Crystal	Space group	Case	Functional	Mean outward relaxation of the nearest neighbours around the defect [angstrom]	Displacement d_max of the most displaced host atom [angstrom]
MgHfNi4	F-43m	neutral Ni vacancy, 24-atom cell	r2SCAN	-0.038	0.044
Ge2Si5C	P3m1	neutral C-on-Si antisite (site 4 of 5), 32-atom cell	r2SCAN	-0.281	0.328
TaWCr4	F-43m	neutral Ta vacancy, 24-atom cell	r2SCAN	-0.053	0.075
Ta5Zr3C8	Cm, #8	neutral zirconium on the tantalum site (ZrTa) (site 3 of 5), 48-atom simulation cell	r2SCAN	0.051	0.056
MgAg2Sn	P4/mmm	neutral Sn-on-Ag antisite, 32-atom cell	r2SCAN	0.075	0.099
InZnHf4N2	P-6m2, #187	neutral indium on the zinc site (InZn), 32-atom simulation cell	r2SCAN	0.032	0.081
ordered Ta0.25Nb0.75C	Pm-3m, #221	neutral vacancy on the niobium sublattice (VNb), 32-atom simulation cell	r2SCAN	0.021	0.073
Cd6HgTe7	R3m	neutral Cd-on-Te antisite (site 2 of 7), 42-atom cell	r2SCAN	-0.007	0.431
PdZn3	I4/mmm	neutral Zn-on-Pd antisite, 36-atom cell	r2SCAN	0.018	0.035
IrBa	P63/mmc, #194	neutral vacancy on the iridium sublattice (VIr) (site 2 of 2), 32-atom simulation cell	r2SCAN	0.192	0.192
ordered Ba0.5Sr0.5Mg2	F-43m, #216	neutral vacancy on the magnesium sublattice (VMg), 24-atom simulation cell	r2SCAN	0.055	0.075
K2As3	Fmmm	neutral K vacancy (10-fold site), 30-atom cell	r2SCAN	0.026	0.131
ordered Ba0.8Ca0.2F2	I4/m, #87	neutral calcium on the barium site (CaBa), 30-atom simulation cell	HSE06	-0.176	0.266
CaYCu2Ge2	P-3m1	neutral Y-on-Cu antisite, 24-atom cell	r2SCAN	0.077	0.386
Au2RhSc	P4/mmm, #123	neutral vacancy on the scandium sublattice (VSc), 32-atom simulation cell	r2SCAN	-0.036	0.086
Sr2Pd4GeBi3	P-4m2	neutral Pd-on-Bi antisite (4-fold site), 30-atom cell	r2SCAN	-0.080	0.147